| Formula | Method | d(Ru-F) to the leaving ligand in the reactant [Å] | Σ(Wiberg-Mayer bond orders) to the leaving ligand | Relaxed bond force constant k_relaxed for the bond that dissociates [N/m] | q_Bader(leaving ligand) in the reactant [e] | Unrelaxed electronic dissociation energy [kJ/mol] |
|---|---|---|---|---|---|---|
| gas-phase reaction RuF6 → RuF5 + F | PBE0-D3(BJ) | 1.808 | 0.74 | 181 | -0.46 | 203 |